{"formula": "cubic Cu (copper)", "sg": "Fm-3m, cubic", "case": "S atom adsorption on the (100) surface, unreconstructed vicinal (9 -1 1) surface, steps along [011], terrace width 11.4 Å, one S per 7.6 Å of step length, S at a step site, bound to 2 step-edge and 2 terrace Cu atoms", "xc": "DFT (PBEsol)", "remark": "converged only to about 0.04 eV", "ΔΦ relative to the clean surface [eV]": 0.26}
{"formula": "Ru", "sg": "P63/mmc", "case": "solute Cu on the (0001) surface, unreconstructed, with the B step (close-packed, with a triangular microfacet), on the vicinal (01-19) surface with terraces 10.5 Å wide on average, between A and B steps in turn, one Cu per 8.1 Å of step, with Cu attached to the step as an adatom", "xc": "DFT (PBEsol)", "remark": "converged only to about 0.04 eV", "ΔΦ relative to the clean surface [eV]": -0.02}